First-principles data

Compound  System  Method  Remark  Average energy above the valence band maximum of the Hf d level in the conduction band [eV]  Bottom of the Hf d level in the conduction band, measured from the valence band maximum [eV]  Maximum energy of the Hf d band within the conduction band (VBM = 0) [eV]  Fractional occupancy f of the Hf d resonance in the conduction band [%]  Weight on the Hf site of the Hf d level in the CB [%]
Hf-doped InGaZnO4 (R3m, 6.25% of Ga sites, 7.7×10²⁰ cm⁻³)  layered Ga/Zn ordering, periodically repeated neutral impurities, r2SCAN lattice of the pure host crystal, spin-orbit coupling not included  TASK on r2SCAN geometries  not checked against measurements  6.19  6.01  6.43  0.0  44